| Crystal | Symmetry | Theory | Remark | Result |
|---|---|---|---|---|
| orthorhombic BaCdSnTe$_{4}$(120) slab | Ama2, No. 40 | r2SCAN+rVV10 | perhaps lowered by a distortion | surface energy 0.43 J/m² |
| rhombohedral BGaS$_{3}$(0001) slab | R$\bar{3}$c, No. 167 | r²SCAN | - | surface energy 0.12 J/m² |
| triclinic NbS$_{3}$V | P$\bar{1}$, No. 2 | r2SCAN+rVV10 | - | largest atomic moment 1.95 μB; magnetisation 0.00 T; size of the spin polarisation at Fermi level 0.00 %; lead of parallel spins over the best other order -34 meV per magnetic atom |
| orthorhombic Ca$_{6}$N$_{12}$Ti$_{5}$V | Pmm2, No. 25 | r²SCAN | - | largest atomic moment 0.53 μB; magnetisation 0.00 T; size of the spin polarisation at Fermi level 0.00 %; lead of parallel spins over the best other order -51 meV per magnetic atom |
| cubic CsNa$_{3}$Se$_{4}$Ti | P$\bar{4}$3m, No. 215 | HSEsol | - | volume 37.1 Å³ per atom |
| triclinic Ru$_{7}$Si$_{8}$ | P1, No. 1 | r²SCAN | - | net magnetic moment 0.00 μB per atom |
| 1T-hafnium ditelluride | P$\bar{3}$m1, No. 164 | r2SCAN+rVV10 | - | net magnetic moment 0.00 μB per atom |
| tetragonal CoMnSi$_{2}$Y | I$\bar{4}$m2, No. 119 | r²SCAN | - | calculated band gap 0.00 eV |
| rhombohedral Mo$_{6}$S$_{8}$Sn | R$\bar{3}$, No. 148 | r2SCAN+rVV10 | - | net magnetic moment 0.00 μB per atom |
| monoclinic K$_{2}$Po$_{4}$Rb$_{2}$Zr | C2/c, No. 15 | r²SCAN | - | calculated least direct gap 2.40 eV |
| orthorhombic FeMnSn | Pnma, No. 62 | r²SCAN | - | net magnetic moment 2.11 μB per atom |
| tetragonal Ca$_{4}$MgPdSi$_{2}$ | I4/mcm, No. 140 | r²SCAN | - | formation energy -0.55 eV per atom |
| Fe3Al4Si | C2/c | r²SCAN | the magnetic order is undecided | net magnetic moment 0.62 μB per atom |
| tetragonal Bi$_{2}$F$_{10}$K$_{2}$Tl(001) slab | P4/mbm, No. 127 | r²SCAN | may be polar | surface energy 1.18 J/m² |
| triclinic Gd$_{3}$O$_{23}$Y$_{13}$ | P1, No. 1 | r²SCAN | - | twist of the spin spiral 0 ° per nm; angle from collinear of the spiral's nearest spins that turn 0.00 ° |
| orthorhombic CsCu$_{4}$F$_{12}$Rb(100) slab | Pmn2$_{1}$, No. 31 | r2SCAN+rVV10 | - | surface energy 0.62 J/m² |